beta-Ge3N4 in P63/m was studied in optB88-vdW, where its volume equals 12.8 Å3/atom.
ordered Ba0.75Ca0.25 in Cmmm was studied in r2SCAN, where its frequency of the lowest Γ-point optical mode (negative values denote imaginary frequencies) equals 23.55 cm⁻¹, its e-ph coupling constant equals 0.242 and its electronic mean free path at room temperature equals 8.582 nm.